1. a free-standing (110) film of 7 cation layers cut from tetragonal (P42/nmc) Hf0.5Zr0.5O2, indexed on a 3.6 × 3.6 × 5.2 Å cell, Hf and Zr in alternate planes, bare: r²SCAN+rVV10 (remark: not checked against measurements; the film left that phase as it relaxed, and what it became depends on the search) magnitude of the difference between its faces' vacuum levels 0.06 eV
2. a free-standing (201) film of 8 cation layers cut from antipolar orthorhombic (Pbca) HfO2, indexed on a 10.0 × 5.2 × 5.0 Å cell, with 3 H2O taken up on each face per 74 Å² cell: LDA on r²SCAN+rVV10 geometries (remark: not checked against measurements; sensitive to the arrangement of H) magnitude of the difference between its faces' vacuum levels 0.39 eV
3. brookite TiO<sub>2</sub>(111) (Pbca, free-standing slab, 4 cation layers), indexed on a 9.2 × 5.4 × 5.1 Å cell, with 4 H2O taken up on each face per 74 Å² cell: PBEsol on r²SCAN+rVV10 geometries (remark: not checked against measurements; sensitive to the arrangement of H) magnitude of the difference between its faces' vacuum levels 0.00 eV
4. freestanding AlN thin film with (100) surfaces and 8 cation layers derived from the Fm-3m rocksalt structure, 2×2 cell, with 2 H2O taken up on each face per 32 Å² cell: PBEsol on r²SCAN+rVV10 geometries (remark: not checked against measurements; it may have no barrier to the lower form; sensitive to the arrangement of H; only metastable) magnitude of the difference between its faces' vacuum levels 0.00 eV